Computed values

DFT (PBEsol) gives MgBi (space group #187) (biaxially strained by +2% in the (0001) plane) an average DOS within approximately ±0.2 eV of the Fermi level of 0.530 states/eV per atom, a mean magnitude of the group velocity on the Fermi surface of 9.680 10⁵ m/s and a half-trace of the in-plane stress tensor (compression negative) of -0.102 GPa.